Computed values

TiTa₂Mo in Immm, substitutional Sn impurity at the Ta site, 1 in 18 by r2SCAN+rVV10 (remark: doubtful: the average over energy may be far from the value at the Fermi level itself, and can even change the other way) => average DOS within approximately ±0.4 eV of the Fermi level 1.017 states/eV per atom
MoRu₅ in P6̄m2 by LDA => average DOS within approximately ±0.4 eV of the Fermi level 0.927 states/eV per atom
CrB-type scandium monosilicide in Cmcm, substitutional Be impurity at the Si site, 8.33% Be by vdW-DF3-opt1 => average DOS within approximately ±0.4 eV of the Fermi level 0.567 states/eV per atom
Ni2AuAgPb4 in P2/m by GGA-PBEsol => average DOS within approximately ±0.4 eV of the Fermi level 0.568 states/eV per atom
D022 niobium trialuminide, neutral vacancy on the Nb sublattice, 36-atom cell by HSE => average DOS within approximately ±0.4 eV of the Fermi level 0.151 states/eV per atom
MgIn8 in I4/mmm, Sn substituting for Mg, 1 in 4 by GGA-PBEsol => average DOS within approximately ±0.4 eV of the Fermi level 0.458 states/eV per atom
BaPtGe in P2₁3, substitutional K impurity at the Ba site, 12.5% K by r²SCAN => average DOS within approximately ±0.4 eV of the Fermi level 0.343 states/eV per atom
Ta5WC6 in C2/m by HSE => average DOS within approximately ±0.4 eV of the Fermi level 0.303 states/eV per atom
Ti₄C₃N in Pm3̄m, substitutional S impurity at the N site, 1 in 4 by r²SCAN => average DOS within approximately ±0.4 eV of the Fermi level 0.250 states/eV per atom
CaZnGe in P6₃/mmc, neutral Zn on the Ge site, 24-atom cell by r²SCAN => average DOS within approximately ±0.4 eV of the Fermi level 0.248 states/eV per atom
Sr₃Nb₄O₁₂ in Im3̄, neutral Sr on the Nb site, 38-atom cell by HSEsol => average DOS within approximately ±0.4 eV of the Fermi level 0.075 states/eV per atom
W₆IrCo in Pm3̄ by r²SCAN => average DOS within approximately ±0.4 eV of the Fermi level 0.888 states/eV per atom, spin polarization near the Fermi level -5.61 %, maximum atom-resolved spin moment 1.673 μ_B
ScAuGa in P6̄m2, neutral Au on the Ga site, 36-atom cell by r2SCAN+SOC (remark: doubtful) => average DOS within approximately ±0.4 eV of the Fermi level 0.413 states/eV per atom
MgPt2In in P4/mmm, Hg substituting for In, 1 in 8 by HSE => average DOS within approximately ±0.4 eV of the Fermi level 0.211 states/eV per atom
ZrCo₅ in F4̄3m by GAM => average DOS within approximately ±0.4 eV of the Fermi level 1.429 states/eV per atom, spin polarization near the Fermi level -70.43 %, maximum atom-resolved spin moment 1.868 μ_B
La2AgGa2 in C2/m by r²SCAN => average DOS within approximately ±0.4 eV of the Fermi level 0.736 states/eV per atom
Cs2U2HfTiTe10 in P2/m by PBEsol+SOC => average DOS within approximately ±0.4 eV of the Fermi level 0.857 states/eV per atom, maximum atom-resolved spin moment 1.388 μ_B, magnitude of the largest atomic orbital magnetic moment 1.965 μ_B, ΔE_mix vs. Pmma CsUTiTe₅ and Pmma CsUHfTe₅ 0.564 meV/atom
Mg₆VCrO₈ in P4/mmm, neutral vacancy on the O sublattice (next to 2 Cr and 4 Mg), 32-atom cell by r2SCAN-L => average DOS within approximately ±0.4 eV of the Fermi level 0.059 states/eV per atom, spin polarization near the Fermi level 75.12 %, total spin magnetic moment of the cell 2 μ_B, maximum atom-resolved spin moment 3.649 μ_B
YRh₂GaSi in P4/nmm by HSE => average DOS within approximately ±0.4 eV of the Fermi level 0.455 states/eV per atom
Hf₄ZnGaN₂ in P6̄m2 by optB88-vdW => average DOS within approximately ±0.4 eV of the Fermi level 0.320 states/eV per atom
Ta₃Nb₄ in I4/mmm, substitutional Mo impurity at the Ta site (site 1 of 2), 1 in 15 by HSE => average DOS within approximately ±0.4 eV of the Fermi level 1.101 states/eV per atom
Ti₂Mo₂Rh in I4/mmm, substitutional Mn impurity at the Mo site, 1 in 10 by GGA-PBEsol => average DOS within approximately ±0.4 eV of the Fermi level 0.607 states/eV per atom
MgAu5Bi in P4/mmm by OFR2 => average DOS within approximately ±0.4 eV of the Fermi level 0.363 states/eV per atom
RuGa in P4/mmm, substitutional In impurity at the Ga site, under -1.5% of biaxial strain in the (001) plane, 25% In by GGA-PBEsol => average DOS within approximately ±0.4 eV of the Fermi level 0.883 states/eV per atom